First-principles data

formula	symmetry	method	remark	energy of mixing ΔE_mix (reference states: MnSeF and FeSeF, both in space group P3m1) [meV per atom]
monoclinic MnFeSe2F2	#6	r²SCAN+rVV10	doubtful: it includes the strain energy of another functional's geometry	9.599